Computed values

Rh(CH2CHCH2)(CO)2* dissociating into Rh(CO)2* and CH2CHCH2* on Si-terminated RhSi (MnP type) (011) (indexed with b < a < c) precovered with 12.6 Si per square nanometre, 1.58 nm² cell / r2SCAN+rVV10//rev-vdW-DF2 (remark: the same calculation in rev-vdW-DF2 missed its lab check on clean surfaces' barriers; an adsorbed state may be short-lived; the search may have missed a lower arrangement of the layer) / activation barrier from the adsorbed reactant: 0.33 eV
Al–Cl bond cleavage in Al(N(CH3)2)Cl* to give Al(N(CH3)2)* and Cl* on Al-terminated Ni2Al3(10-11) / r2SCAN+rVV10//rev-vdW-DF2 (remark: the same calculation in rev-vdW-DF2 missed its lab check) / activation barrier from the adsorbed reactant: 0.56 eV